Relaxed structures from a DFT study of Al on Zn's site next to a vacancy of S in ZnS (F-43m)

They can include metastable forms, forms that only their symmetry keeps from distorting, and reference structures, such as a clean host or a free molecule. Many lattices were held, and may come from another functional. Learned potentials proposed many of the starting structures, and made any amorphous part.

A supercell with the defect (1 Al, 107 S and 107 Zn atoms, charge -1), relaxed in r2SCAN:
215
Lattice="0 16.1704 0 -16.1704 0 0 0 0 16.1704" pbc="T T T"
Zn -2.716 2.625 0.043
Zn -8.059 2.68 0.02
Zn -10.807 5.363 0.018
Zn -5.374 5.367 0.019
Zn -0.015 5.392 0.01
Zn -13.491 8.111 0.02
Zn -8.069 8.101 0.026
Zn -2.685 8.112 0.019
Zn -10.803 10.797 0.019
Zn -0.006 10.864 0.036
Zn -13.545 13.454 0.043
Zn -8.058 13.485 0.019
Zn -10.778 16.156 0.01
Zn -5.307 16.165 0.036
Zn -5.282 10.889 0.068
S -15.031 1.14 1.214
S -12.192 3.979 1.324
S -1.349 4.021 1.337
S -9.442 6.728 1.35
S -4.032 6.736 1.349
S -6.702 9.468 1.335
S -9.435 12.138 1.349
S -3.892 12.279 1.287
S -12.15 14.822 1.337
S -3.862 1.171 1.424
S -9.429 1.335 1.351
S -6.683 3.989 1.371
S -14.835 6.742 1.351
S -12.181 9.487 1.371
S -1.351 9.462 1.355
S -15 12.308 1.424
S -6.708 14.82 1.355
Zn -5.272 2.576 2.663
Zn -0.061 2.601 2.672
Zn -10.807 2.669 2.68
Zn -13.502 5.364 2.68
Zn -8.068 5.36 2.676
Zn -2.687 5.374 2.691
Zn -10.811 8.103 2.676
Zn -5.385 8.099 2.686
Zn -0.021 8.111 2.691
Zn -8.071 10.786 2.686
Zn -13.595 10.899 2.663
Zn -2.725 10.858 2.672
Zn -5.313 13.445 2.672
Zn -10.797 13.483 2.691
Zn -0.537 13.893 2.736
Zn -2.279 15.635 2.736
Zn -13.57 16.109 2.672
Zn -8.059 16.149 2.691
S -12.185 1.319 3.993
S -6.718 1.337 4.034
S -14.851 3.986 3.993
S -9.446 4.026 4.016
S -4.03 4.021 4.033
S -12.144 6.724 4.016
S -6.739 6.73 4.023
S -1.347 6.734 4.035
S -9.44 9.432 4.023
S -4.044 9.444 4.027
S -14.834 9.452 4.033
S -12.15 12.14 4.033
S -6.727 12.126 4.027
S -9.436 14.823 4.036
S -1.36 1.301 4.062
S -1.377 12.101 4.099
S -14.869 14.81 4.062
S -4.069 14.794 4.099
Zn -16.155 0.015 5.418
Zn -13.494 2.677 5.369
Zn -8.076 2.686 5.358
Zn -2.685 2.664 5.377
Zn -10.785 5.386 5.361
Zn -5.387 5.372 5.362
Zn -0.003 5.36 5.359
Zn -13.485 8.095 5.358
Zn -8.093 8.077 5.367
Zn -2.701 8.1 5.368
Zn -10.798 10.784 5.362
Zn -5.397 10.773 5.382
Zn -0.018 10.782 5.401
Zn -2.737 13.433 5.421
Zn -13.507 13.485 5.377
Zn -8.071 13.469 5.369
Zn -10.811 16.167 5.359
Zn -5.388 16.153 5.402
S -9.444 1.347 6.705
S -4.051 1.351 6.75
S -12.133 4.037 6.71
S -6.746 4.042 6.722
S -1.351 4.043 6.735
S -14.823 6.726 6.705
S -9.44 6.731 6.722
S -4.051 6.738 6.719
S -12.129 9.425 6.722
S -6.75 9.42 6.733
S -14.819 12.12 6.75
S -9.432 12.12 6.719
S -12.128 14.819 6.735
S -1.356 14.814 6.748
S -14.81 1.36 6.769
S -1.354 9.416 6.751
S -4.075 12.095 6.785
S -6.755 14.816 6.751
Zn -13.455 0.001 8.092
Zn -8.105 0.004 8.07
Zn -10.77 2.704 8.059
Zn -5.399 2.701 8.083
Zn 0.001 2.715 8.092
Zn -13.466 5.4 8.059
Zn -8.084 5.392 8.075
Zn -2.697 5.405 8.07
Zn -16.167 8.065 8.07
Zn -10.778 8.087 8.075
Zn -5.393 8.08 8.081
Zn -13.47 10.772 8.083
Zn -8.09 10.777 8.081
Zn -2.701 10.757 8.107
Zn -10.765 13.473 8.07
Zn -5.413 13.469 8.107
Zn -0.008 13.471 8.081
Zn -2.699 16.163 8.08
S -12.102 1.358 9.429
S -6.754 1.353 9.428
S -1.349 1.356 9.428
S -9.431 4.046 9.429
S -14.812 4.068 9.429
S -4.054 4.064 9.426
S -12.125 6.739 9.429
S -6.743 6.737 9.438
S -1.353 6.748 9.437
S -14.818 9.416 9.428
S -9.433 9.428 9.438
S -12.107 12.116 9.426
S -1.347 12.12 9.439
S -14.814 14.822 9.428
S -9.423 14.817 9.437
S -4.051 14.823 9.439
S -4.054 9.417 9.456
S -6.753 12.116 9.456
Zn -16.166 0.005 10.762
Zn -10.75 0.012 10.777
Zn -5.406 0.002 10.777
Zn -13.45 2.72 10.759
Zn -8.083 2.704 10.792
Zn -2.699 2.715 10.757
Zn -16.158 5.421 10.777
Zn -10.768 5.402 10.782
Zn -5.391 5.403 10.801
Zn -13.466 8.087 10.792
Zn -8.079 8.092 10.796
Zn -2.693 8.091 10.811
Zn -16.169 10.765 10.777
Zn -10.767 10.78 10.801
Zn -5.386 10.784 10.807
Zn -13.455 13.472 10.757
Zn -8.079 13.478 10.811
Zn -2.693 13.477 10.784
S -14.802 1.368 12.092
S -4.052 1.371 12.102
S -6.737 4.047 12.147
S -12.115 4.055 12.138
S -1.351 4.069 12.105
S -9.428 6.742 12.146
S -14.819 6.753 12.15
S -12.123 9.434 12.147
S -14.799 12.118 12.102
S -4.035 12.135 12.14
S -12.101 14.819 12.105
S -1.337 14.833 12.116
S -9.418 1.352 12.15
S -4.043 6.739 12.158
S -6.737 9.433 12.152
S -1.349 9.45 12.15
S -9.432 12.128 12.158
S -6.721 14.821 12.15
Zn -13.423 0.037 13.416
Zn -2.73 0.005 13.443
Zn -16.133 2.748 13.416
Zn -16.165 13.44 13.443
Zn -8.059 0 13.503
Zn -10.763 2.711 13.495
Zn -5.39 2.685 13.495
Zn -13.459 5.407 13.495
Zn -8.076 5.401 13.503
Zn -2.694 5.379 13.503
Zn -10.769 8.094 13.503
Zn -5.378 8.105 13.513
Zn 0 8.111 13.503
Zn -13.486 10.78 13.495
Zn -8.065 10.793 13.512
Zn -2.678 10.824 13.524
Zn -10.791 13.477 13.503
Zn -5.346 13.492 13.524
S -1.317 1.394 14.74
S -14.776 14.853 14.74
S -12.121 1.348 14.825
S -14.823 4.049 14.825
S -4.024 4.01 14.846
S -1.35 6.744 14.833
S -4.033 9.459 14.846
S -12.161 12.146 14.846
S -6.711 12.138 14.846
S -1.336 12.187 14.844
S -9.426 14.821 14.833
S -3.983 14.835 14.844
S -6.706 1.332 14.856
S -9.418 4.042 14.851
S -6.724 6.736 14.851
S -12.128 6.752 14.851
S -9.434 9.446 14.851
S -14.838 9.465 14.856
Al -0.266 15.904 15.983
Zn -2.027 14.143 16.133
Zn -13.571 2.599 16.159
